| compound | system | method | remark | quadrupole interaction constant C_Q of the ⁷¹Ga nucleus [MHz] | EFG asymmetry parameter η |
|---|---|---|---|---|---|
| InGaZnO4 quenched into the amorphous state at 270 K ps⁻¹ | Ga atom (bonded to 5 O; 2.41 Å from the defect) at interstitial H (charge -1; as a hydroxyl; nearest metals Zn at 2.4 Å, Ga at 2.4 Å, Ga at 2.8 Å, Ga at 3.4 Å and Ga at 3.6 Å) | r²SCAN | such values missed their lab check; a learned potential made the glass; metals trap two of the electrons, and in HSE06 such forms are almost never as stable as charge +1; includes a lasting rearrangement of the glass | 19.6 | 0.41 |